formula & case & method & remark & thermodynamic transition level ε(0/-1) relative to the Si valence band maximum [eV] \\
\hline
an O dangling bond (backed by one Si) near the interface of SiO2 on Si(001) (model 3) & 5.4 Å into the amorphous SiO2 from interface 1 & DFT-HSE06 & one site in one model; one charge is only metastable; this method missed its lab check & -0.10 \\